We ran HSE on Sn2SSe2Te(110) (Imm2, #44) (5.4 Å thin film) (remark: doubtful) and found that its calculated lowest direct bandgap is 0.684 eV.

When YMn2Ge2 (Fmmm, #69) is calculated with r²SCAN, the DOS near EF (about ±0.4 eV) is 0.539 states/eV per atom, the spin polarization around the Fermi energy is -16.22 % and the maximum spin magnetic moment on a single atom is 2.517 μ_B. In experiments on YMn2Ge2 (phase not stated), the ordered moment is 1.8 μB (for Mn, 80 K, approximate, common to the compound series, neutron diffraction).